DFT results

Formula  Symmetry  Case  Functional  Remark  Result
tetragonal GeS4Zn2  I-42m  temperature: 300, mass of: S, mass: 79.0  Boltzmann equation in the hybrid HSE06, with S's mass set to 79  -  average lattice thermal conductivity at room temperature from the Boltzmann transport equation (HSE06, mass of one element changed) 8.87 W/m-K; lattice thermal conductivity along the most conductive direction at room temperature from the Boltzmann transport equation (HSE06, atomic mass of one element changed) 12.42 W/m-K; lattice thermal conductivity along the least conductive direction at room temperature (BTE, HSE06, atomic mass of one element changed) 7.10 W/m-K; phonon thermal conductivity anisotropy (highest/lowest direction) at room temperature from the Boltzmann equation in HSE06, with mass substitution on one element 1.75; average κ_L without isotope scattering at room temperature (HSE06 BTE, one element's mass modified) 9.04 W/m-K; mean relative phonon linewidth at room temperature (BTE, HSE06, one element's mass changed) 0.91 %
tetragonal ordered Mg0.2Hg0.8Te  I-4  temperature: 300, mass of: Mg, mass: 200.6  Boltzmann equation in the hybrid HSE06, with Mg's mass set to 200.6  -  average lattice thermal conductivity at room temperature from the Boltzmann transport equation (HSE06, mass of one element changed) 1.34 W/m-K; lattice thermal conductivity along the most conductive direction at room temperature from the Boltzmann transport equation (HSE06, atomic mass of one element changed) 1.37 W/m-K; lattice thermal conductivity along the least conductive direction at room temperature (BTE, HSE06, atomic mass of one element changed) 1.30 W/m-K; phonon thermal conductivity anisotropy (highest/lowest direction) at room temperature from the Boltzmann equation in HSE06, with mass substitution on one element 1.05; average κ_L without isotope scattering at room temperature (HSE06 BTE, one element's mass modified) 1.35 W/m-K; mean relative phonon linewidth at room temperature (BTE, HSE06, one element's mass changed) 4.38 %
Zn2SnGeP4  I-4  temperature: 300, grain: 20, mass of: Sn, mass: 72.6  Boltzmann equation in the hybrid HSE06, with Sn's mass set to 72.6  -  average lattice thermal conductivity at room temperature from the Boltzmann transport equation (HSE06, mass of one element changed) 35.01 W/m-K; lattice thermal conductivity along the most conductive direction at room temperature from the Boltzmann transport equation (HSE06, atomic mass of one element changed) 35.04 W/m-K; lattice thermal conductivity along the least conductive direction at room temperature (BTE, HSE06, atomic mass of one element changed) 35.00 W/m-K; phonon thermal conductivity anisotropy (highest/lowest direction) at room temperature from the Boltzmann equation in HSE06, with mass substitution on one element 1.00; average κ_L without isotope scattering at room temperature (HSE06 BTE, one element's mass modified) 37.24 W/m-K; mean relative phonon linewidth at room temperature (BTE, HSE06, one element's mass changed) 0.77 %
tetragonal CuHg2InS4  I-4  temperature: 300, mass of: In, mass: 27.0  Boltzmann equation in the hybrid HSE06, with In's mass set to 27  -  average lattice thermal conductivity at room temperature from the Boltzmann transport equation (HSE06, mass of one element changed) 1.37 W/m-K; lattice thermal conductivity along the most conductive direction at room temperature from the Boltzmann transport equation (HSE06, atomic mass of one element changed) 1.41 W/m-K; lattice thermal conductivity along the least conductive direction at room temperature (BTE, HSE06, atomic mass of one element changed) 1.29 W/m-K; phonon thermal conductivity anisotropy (highest/lowest direction) at room temperature from the Boltzmann equation in HSE06, with mass substitution on one element 1.09; average κ_L without isotope scattering at room temperature (HSE06 BTE, one element's mass modified) 1.38 W/m-K; mean relative phonon linewidth at room temperature (BTE, HSE06, one element's mass changed) 4.10 %
monoclinic Ga2O7Si2  C2/c  temperature: 300, mass of: O, mass: 64.0  Boltzmann equation in the hybrid HSE06, with O's mass set to 64  -  average lattice thermal conductivity at room temperature from the Boltzmann transport equation (HSE06, mass of one element changed) 6.92 W/m-K; lattice thermal conductivity along the most conductive direction at room temperature from the Boltzmann transport equation (HSE06, atomic mass of one element changed) 8.07 W/m-K; lattice thermal conductivity along the least conductive direction at room temperature (BTE, HSE06, atomic mass of one element changed) 6.24 W/m-K; phonon thermal conductivity anisotropy (highest/lowest direction) at room temperature from the Boltzmann equation in HSE06, with mass substitution on one element 1.29; average κ_L without isotope scattering at room temperature (HSE06 BTE, one element's mass modified) 6.96 W/m-K; mean relative phonon linewidth at room temperature (BTE, HSE06, one element's mass changed) 1.13 %
rhombohedral Ba2Hf7O16  R-3  temperature: 300, mass of: Ba, mass: 87.6  Boltzmann equation in the hybrid HSE06, with Ba's mass set to 87.6  -  average lattice thermal conductivity at room temperature from the Boltzmann transport equation (HSE06, mass of one element changed) 4.45 W/m-K; lattice thermal conductivity along the most conductive direction at room temperature from the Boltzmann transport equation (HSE06, atomic mass of one element changed) 5.53 W/m-K; lattice thermal conductivity along the least conductive direction at room temperature (BTE, HSE06, atomic mass of one element changed) 3.91 W/m-K; phonon thermal conductivity anisotropy (highest/lowest direction) at room temperature from the Boltzmann equation in HSE06, with mass substitution on one element 1.41; average κ_L without isotope scattering at room temperature (HSE06 BTE, one element's mass modified) 4.46 W/m-K; mean relative phonon linewidth at room temperature (BTE, HSE06, one element's mass changed) 2.69 %
LaAgTe2  P3m1  temperature: 300, mass of: La, mass: 175.0  Boltzmann equation in the hybrid HSE06, with La's mass set to 175  -  average lattice thermal conductivity at room temperature from the Boltzmann transport equation (HSE06, mass of one element changed) 1.36 W/m-K; lattice thermal conductivity along the most conductive direction at room temperature from the Boltzmann transport equation (HSE06, atomic mass of one element changed) 1.56 W/m-K; lattice thermal conductivity along the least conductive direction at room temperature (BTE, HSE06, atomic mass of one element changed) 0.94 W/m-K; phonon thermal conductivity anisotropy (highest/lowest direction) at room temperature from the Boltzmann equation in HSE06, with mass substitution on one element 1.67; average κ_L without isotope scattering at room temperature (HSE06 BTE, one element's mass modified) 1.36 W/m-K; mean relative phonon linewidth at room temperature (BTE, HSE06, one element's mass changed) 4.29 %
LiGaO2  Pna21  temperature: 300, mass of: Li, mass: 23.0  Boltzmann equation in the hybrid HSE06, with Li's mass set to 23  -  average lattice thermal conductivity at room temperature from the Boltzmann transport equation (HSE06, mass of one element changed) 14.47 W/m-K; lattice thermal conductivity along the most conductive direction at room temperature from the Boltzmann transport equation (HSE06, atomic mass of one element changed) 15.70 W/m-K; lattice thermal conductivity along the least conductive direction at room temperature (BTE, HSE06, atomic mass of one element changed) 13.21 W/m-K; phonon thermal conductivity anisotropy (highest/lowest direction) at room temperature from the Boltzmann equation in HSE06, with mass substitution on one element 1.19; average κ_L without isotope scattering at room temperature (HSE06 BTE, one element's mass modified) 15.01 W/m-K; mean relative phonon linewidth at room temperature (BTE, HSE06, one element's mass changed) 1.24 %
orthorhombic Au2Sc7Te2  Imm2  temperature: 300, mass of: Au, mass: 45.0  Boltzmann equation in the hybrid HSE06, with Au's mass set to 45  without scattering by electrons; metallic, and in good metals electrons carry most of the heat; the lattice part leaves out scattering by electrons, so may be too high  average lattice thermal conductivity at room temperature from the Boltzmann transport equation (HSE06, mass of one element changed) 2.36 W/m-K; lattice thermal conductivity along the most conductive direction at room temperature from the Boltzmann transport equation (HSE06, atomic mass of one element changed) 2.80 W/m-K; lattice thermal conductivity along the least conductive direction at room temperature (BTE, HSE06, atomic mass of one element changed) 1.93 W/m-K; phonon thermal conductivity anisotropy (highest/lowest direction) at room temperature from the Boltzmann equation in HSE06, with mass substitution on one element 1.45; average κ_L without isotope scattering at room temperature (HSE06 BTE, one element's mass modified) 2.37 W/m-K; κ_lat(300 K) along the a axis from the BTE with HSE06 force constants and mass substitution on one element 2.80 W/m-K
Sr2Zr7O16  R-3  temperature: 300, grain: 20, mass of: Sr, mass: 20.5  Boltzmann equation in the hybrid HSE06, with Sr's mass set to 20.5  -  average lattice thermal conductivity at room temperature from the Boltzmann transport equation (HSE06, mass of one element changed) 5.68 W/m-K; lattice thermal conductivity along the most conductive direction at room temperature from the Boltzmann transport equation (HSE06, atomic mass of one element changed) 5.99 W/m-K; lattice thermal conductivity along the least conductive direction at room temperature (BTE, HSE06, atomic mass of one element changed) 5.53 W/m-K; phonon thermal conductivity anisotropy (highest/lowest direction) at room temperature from the Boltzmann equation in HSE06, with mass substitution on one element 1.08; average κ_L without isotope scattering at room temperature (HSE06 BTE, one element's mass modified) 5.71 W/m-K; mean relative phonon linewidth at room temperature (BTE, HSE06, one element's mass changed) 2.22 %
tetragonal AsCuIn2S2  I-4m2  temperature: 300, mass of: S, mass: 75.0  Boltzmann equation in the hybrid HSE06, with S's mass set to 75  -  average lattice thermal conductivity at room temperature from the Boltzmann transport equation (HSE06, mass of one element changed) 5.25 W/m-K; lattice thermal conductivity along the most conductive direction at room temperature from the Boltzmann transport equation (HSE06, atomic mass of one element changed) 5.49 W/m-K; lattice thermal conductivity along the least conductive direction at room temperature (BTE, HSE06, atomic mass of one element changed) 4.79 W/m-K; phonon thermal conductivity anisotropy (highest/lowest direction) at room temperature from the Boltzmann equation in HSE06, with mass substitution on one element 1.15; average κ_L without isotope scattering at room temperature (HSE06 BTE, one element's mass modified) 5.26 W/m-K; mean relative phonon linewidth at room temperature (BTE, HSE06, one element's mass changed) 3.33 %
cubic ordered Mg0.75Zn0.25S  P-43m  temperature: 300, mass of: Mg, mass: 65.4  Boltzmann equation in the hybrid HSE06, with Mg's mass set to 65.4  -  average lattice thermal conductivity at room temperature from the Boltzmann transport equation (HSE06, mass of one element changed) 24.83 W/m-K; lattice thermal conductivity along the most conductive direction at room temperature from the Boltzmann transport equation (HSE06, atomic mass of one element changed) 24.83 W/m-K; lattice thermal conductivity along the least conductive direction at room temperature (BTE, HSE06, atomic mass of one element changed) 24.83 W/m-K; phonon thermal conductivity anisotropy (highest/lowest direction) at room temperature from the Boltzmann equation in HSE06, with mass substitution on one element 1.00; average κ_L without isotope scattering at room temperature (HSE06 BTE, one element's mass modified) 26.70 W/m-K; mean relative phonon linewidth at room temperature (BTE, HSE06, one element's mass changed) 1.50 %
orthorhombic CdN2Si  Pna2_1  temperature: 300, mass of: Cd, mass: 24.3  Boltzmann equation in the hybrid HSE06, with Cd's mass set to 24.3  -  average lattice thermal conductivity at room temperature from the Boltzmann transport equation (HSE06, mass of one element changed) 42.17 W/m-K; lattice thermal conductivity along the most conductive direction at room temperature from the Boltzmann transport equation (HSE06, atomic mass of one element changed) 44.50 W/m-K; lattice thermal conductivity along the least conductive direction at room temperature (BTE, HSE06, atomic mass of one element changed) 37.58 W/m-K; phonon thermal conductivity anisotropy (highest/lowest direction) at room temperature from the Boltzmann equation in HSE06, with mass substitution on one element 1.18; average κ_L without isotope scattering at room temperature (HSE06 BTE, one element's mass modified) 42.72 W/m-K; mean relative phonon linewidth at room temperature (BTE, HSE06, one element's mass changed) 0.58 %
alpha-NaFeO2-type HfN2Sr  -  temperature: 300, mass of: Sr, mass: 7.0  Boltzmann equation in the hybrid HSE06, with Sr's mass set to 7  -  average lattice thermal conductivity at room temperature from the Boltzmann transport equation (HSE06, mass of one element changed) 7.96 W/m-K; lattice thermal conductivity along the most conductive direction at room temperature from the Boltzmann transport equation (HSE06, atomic mass of one element changed) 8.55 W/m-K; lattice thermal conductivity along the least conductive direction at room temperature (BTE, HSE06, atomic mass of one element changed) 6.77 W/m-K; phonon thermal conductivity anisotropy (highest/lowest direction) at room temperature from the Boltzmann equation in HSE06, with mass substitution on one element 1.26; average κ_L without isotope scattering at room temperature (HSE06 BTE, one element's mass modified) 7.99 W/m-K; mean relative phonon linewidth at room temperature (BTE, HSE06, one element's mass changed) 3.41 %
tetragonal IrMnO4  I4_1md  temperature: 300, mass of: Ir, mass: 55.0  Boltzmann equation in the hybrid HSE06, with Ir's mass set to 55  without scattering by spins  average lattice thermal conductivity at room temperature from the Boltzmann transport equation (HSE06, mass of one element changed) 60.48 W/m-K; lattice thermal conductivity along the most conductive direction at room temperature from the Boltzmann transport equation (HSE06, atomic mass of one element changed) 77.67 W/m-K; lattice thermal conductivity along the least conductive direction at room temperature (BTE, HSE06, atomic mass of one element changed) 51.88 W/m-K; phonon thermal conductivity anisotropy (highest/lowest direction) at room temperature from the Boltzmann equation in HSE06, with mass substitution on one element 1.50; average κ_L without isotope scattering at room temperature (HSE06 BTE, one element's mass modified) 60.63 W/m-K; κ_lat(300 K) along the a axis from the BTE with HSE06 force constants and mass substitution on one element 51.88 W/m-K
Al2MgO4 spinel  Fd-3m  temperature: 300, mass of: Mg, mass: 40.1  Boltzmann equation in the hybrid HSE06, with Mg's mass set to 40.1  -  average lattice thermal conductivity at room temperature from the Boltzmann transport equation (HSE06, mass of one element changed) 33.33 W/m-K; lattice thermal conductivity along the most conductive direction at room temperature from the Boltzmann transport equation (HSE06, atomic mass of one element changed) 33.33 W/m-K; lattice thermal conductivity along the least conductive direction at room temperature (BTE, HSE06, atomic mass of one element changed) 33.33 W/m-K; phonon thermal conductivity anisotropy (highest/lowest direction) at room temperature from the Boltzmann equation in HSE06, with mass substitution on one element 1.00; average κ_L without isotope scattering at room temperature (HSE06 BTE, one element's mass modified) 34.16 W/m-K; mean relative phonon linewidth at room temperature (BTE, HSE06, one element's mass changed) 0.83 %
Rb2Mn3O4  C2/c  temperature: 300, mass of: Rb, mass: 300.0  Boltzmann equation in the hybrid HSE06, with Rb's mass set to 300  without scattering by spins  average lattice thermal conductivity at room temperature from the Boltzmann transport equation (HSE06, mass of one element changed) 1.25 W/m-K; lattice thermal conductivity along the most conductive direction at room temperature from the Boltzmann transport equation (HSE06, atomic mass of one element changed) 1.66 W/m-K; lattice thermal conductivity along the least conductive direction at room temperature (BTE, HSE06, atomic mass of one element changed) 0.96 W/m-K; phonon thermal conductivity anisotropy (highest/lowest direction) at room temperature from the Boltzmann equation in HSE06, with mass substitution on one element 1.73; average κ_L without isotope scattering at room temperature (HSE06 BTE, one element's mass modified) 1.25 W/m-K; κ_lat(300 K) along the a axis from the BTE with HSE06 force constants and mass substitution on one element 0.98 W/m-K
orthorhombic HfLi2O3  Cmmm  temperature: 300, mass of: Li, mass: 39.1  Boltzmann equation in the hybrid HSE06, with Li's mass set to 39.1  -  average lattice thermal conductivity at room temperature from the Boltzmann transport equation (HSE06, mass of one element changed) 7.23 W/m-K; lattice thermal conductivity along the most conductive direction at room temperature from the Boltzmann transport equation (HSE06, atomic mass of one element changed) 9.27 W/m-K; lattice thermal conductivity along the least conductive direction at room temperature (BTE, HSE06, atomic mass of one element changed) 3.93 W/m-K; phonon thermal conductivity anisotropy (highest/lowest direction) at room temperature from the Boltzmann equation in HSE06, with mass substitution on one element 2.36; average κ_L without isotope scattering at room temperature (HSE06 BTE, one element's mass modified) 7.28 W/m-K; mean relative phonon linewidth at room temperature (BTE, HSE06, one element's mass changed) 4.72 %
Ba3Sn2  P4/mbm  temperature: 300, mass of: Sn, mass: 28.0  Boltzmann equation in the hybrid HSE06, with Sn's mass set to 28  without scattering by electrons; metallic, and in good metals electrons carry most of the heat; the lattice part leaves out scattering by electrons, so may be too high  average lattice thermal conductivity at room temperature from the Boltzmann transport equation (HSE06, mass of one element changed) 1.58 W/m-K; lattice thermal conductivity along the most conductive direction at room temperature from the Boltzmann transport equation (HSE06, atomic mass of one element changed) 1.62 W/m-K; lattice thermal conductivity along the least conductive direction at room temperature (BTE, HSE06, atomic mass of one element changed) 1.56 W/m-K; phonon thermal conductivity anisotropy (highest/lowest direction) at room temperature from the Boltzmann equation in HSE06, with mass substitution on one element 1.04; average κ_L without isotope scattering at room temperature (HSE06 BTE, one element's mass modified) 1.60 W/m-K; κ_lat(300 K) along the a axis from the BTE with HSE06 force constants and mass substitution on one element 1.56 W/m-K
tetragonal O6Sn2Ti  P4_2/mnm  temperature: 300, mass of: Ti, mass: 118.7  Boltzmann equation in the hybrid HSE06, with Ti's mass set to 118.7  -  average lattice thermal conductivity at room temperature from the Boltzmann transport equation (HSE06, mass of one element changed) 19.74 W/m-K; lattice thermal conductivity along the most conductive direction at room temperature from the Boltzmann transport equation (HSE06, atomic mass of one element changed) 22.74 W/m-K; lattice thermal conductivity along the least conductive direction at room temperature (BTE, HSE06, atomic mass of one element changed) 18.25 W/m-K; phonon thermal conductivity anisotropy (highest/lowest direction) at room temperature from the Boltzmann equation in HSE06, with mass substitution on one element 1.25; average κ_L without isotope scattering at room temperature (HSE06 BTE, one element's mass modified) 20.28 W/m-K; mean relative phonon linewidth at room temperature (BTE, HSE06, one element's mass changed) 1.30 %
cubic Cd4OS3  P-43m  temperature: 300, grain: 20, mass of: Cd, mass: 65.4  Boltzmann equation in the hybrid HSE06, with Cd's mass set to 65.4  -  average lattice thermal conductivity at room temperature from the Boltzmann transport equation (HSE06, mass of one element changed) 9.49 W/m-K; lattice thermal conductivity along the most conductive direction at room temperature from the Boltzmann transport equation (HSE06, atomic mass of one element changed) 9.49 W/m-K; lattice thermal conductivity along the least conductive direction at room temperature (BTE, HSE06, atomic mass of one element changed) 9.49 W/m-K; phonon thermal conductivity anisotropy (highest/lowest direction) at room temperature from the Boltzmann equation in HSE06, with mass substitution on one element 1.00; average κ_L without isotope scattering at room temperature (HSE06 BTE, one element's mass modified) 9.66 W/m-K; mean relative phonon linewidth at room temperature (BTE, HSE06, one element's mass changed) 2.23 %
monoclinic Al4CaO7  C2/c  temperature: 300, mass of: Ca, mass: 137.0  Boltzmann equation in the hybrid HSE06, with Ca's mass set to 137  -  average lattice thermal conductivity at room temperature from the Boltzmann transport equation (HSE06, mass of one element changed) 7.34 W/m-K; lattice thermal conductivity along the most conductive direction at room temperature from the Boltzmann transport equation (HSE06, atomic mass of one element changed) 9.21 W/m-K; lattice thermal conductivity along the least conductive direction at room temperature (BTE, HSE06, atomic mass of one element changed) 6.27 W/m-K; phonon thermal conductivity anisotropy (highest/lowest direction) at room temperature from the Boltzmann equation in HSE06, with mass substitution on one element 1.47; average κ_L without isotope scattering at room temperature (HSE06 BTE, one element's mass modified) 7.40 W/m-K; mean relative phonon linewidth at room temperature (BTE, HSE06, one element's mass changed) 1.21 %
trigonal MgSSeZn  P3m1  temperature: 300, mass of: Mg, mass: 112.3  Boltzmann equation in the hybrid HSE06, with Mg's mass set to 112.3  -  average lattice thermal conductivity at room temperature from the Boltzmann transport equation (HSE06, mass of one element changed) 16.16 W/m-K; lattice thermal conductivity along the most conductive direction at room temperature from the Boltzmann transport equation (HSE06, atomic mass of one element changed) 17.20 W/m-K; lattice thermal conductivity along the least conductive direction at room temperature (BTE, HSE06, atomic mass of one element changed) 14.08 W/m-K; phonon thermal conductivity anisotropy (highest/lowest direction) at room temperature from the Boltzmann equation in HSE06, with mass substitution on one element 1.22; average κ_L without isotope scattering at room temperature (HSE06 BTE, one element's mass modified) 17.37 W/m-K; mean relative phonon linewidth at room temperature (BTE, HSE06, one element's mass changed) 1.10 %
tetragonal HgK2Se2  I4/mmm  temperature: 300, mass of: K, mass: 133.0  Boltzmann equation in the hybrid HSE06, with K's mass set to 133  -  average lattice thermal conductivity at room temperature from the Boltzmann transport equation (HSE06, mass of one element changed) 0.87 W/m-K; lattice thermal conductivity along the most conductive direction at room temperature from the Boltzmann transport equation (HSE06, atomic mass of one element changed) 0.91 W/m-K; lattice thermal conductivity along the least conductive direction at room temperature (BTE, HSE06, atomic mass of one element changed) 0.79 W/m-K; phonon thermal conductivity anisotropy (highest/lowest direction) at room temperature from the Boltzmann equation in HSE06, with mass substitution on one element 1.15; average κ_L without isotope scattering at room temperature (HSE06 BTE, one element's mass modified) 0.87 W/m-K; mean relative phonon linewidth at room temperature (BTE, HSE06, one element's mass changed) 5.38 %
orthorhombic GaNaO4Pt  Imma  temperature: 300, mass of: Na, mass: 137.0  Boltzmann equation in the hybrid HSE06, with Na's mass set to 137  -  average lattice thermal conductivity at room temperature from the Boltzmann transport equation (HSE06, mass of one element changed) 12.36 W/m-K; lattice thermal conductivity along the most conductive direction at room temperature from the Boltzmann transport equation (HSE06, atomic mass of one element changed) 14.74 W/m-K; lattice thermal conductivity along the least conductive direction at room temperature (BTE, HSE06, atomic mass of one element changed) 11.12 W/m-K; phonon thermal conductivity anisotropy (highest/lowest direction) at room temperature from the Boltzmann equation in HSE06, with mass substitution on one element 1.33; average κ_L without isotope scattering at room temperature (HSE06 BTE, one element's mass modified) 12.41 W/m-K; mean relative phonon linewidth at room temperature (BTE, HSE06, one element's mass changed) 1.13 %
trigonal O2SSc2  P-3m1  temperature: 300, mass of: Sc, mass: 175.0  Boltzmann equation in the hybrid HSE06, with Sc's mass set to 175  -  average lattice thermal conductivity at room temperature from the Boltzmann transport equation (HSE06, mass of one element changed) 10.40 W/m-K; lattice thermal conductivity along the most conductive direction at room temperature from the Boltzmann transport equation (HSE06, atomic mass of one element changed) 11.85 W/m-K; lattice thermal conductivity along the least conductive direction at room temperature (BTE, HSE06, atomic mass of one element changed) 7.48 W/m-K; phonon thermal conductivity anisotropy (highest/lowest direction) at room temperature from the Boltzmann equation in HSE06, with mass substitution on one element 1.58; average κ_L without isotope scattering at room temperature (HSE06 BTE, one element's mass modified) 10.42 W/m-K; mean relative phonon linewidth at room temperature (BTE, HSE06, one element's mass changed) 1.30 %
monoclinic Mg4O5V  C2/m  temperature: 300, mass of: V, mass: 24.3  Boltzmann equation in the hybrid HSE06, with V's mass set to 24.3  without scattering by spins  average lattice thermal conductivity at room temperature from the Boltzmann transport equation (HSE06, mass of one element changed) 32.47 W/m-K; lattice thermal conductivity along the most conductive direction at room temperature from the Boltzmann transport equation (HSE06, atomic mass of one element changed) 37.34 W/m-K; lattice thermal conductivity along the least conductive direction at room temperature (BTE, HSE06, atomic mass of one element changed) 26.88 W/m-K; phonon thermal conductivity anisotropy (highest/lowest direction) at room temperature from the Boltzmann equation in HSE06, with mass substitution on one element 1.39; average κ_L without isotope scattering at room temperature (HSE06 BTE, one element's mass modified) 35.04 W/m-K; κ_lat(300 K) along the a axis from the BTE with HSE06 force constants and mass substitution on one element 32.42 W/m-K